Computed values

sublimation 1/2 Hf2(hmds)2(NMe2)4Cl2(s) → HfC10ClH30N3Si2(g), molecular crystal, space group C2/c, Z = 2 in the primitive cell by rev-vdW-DF2 (remark: this method missed its lab check on differences between like compounds; this functional's sublimation energies depend on the pseudopotentials) -> static sublimation energy (no vibrations) 121.3 kJ/mol, sublimation enthalpy at 298 K (estimated as the static energy minus 2RT) 116.3 kJ/mol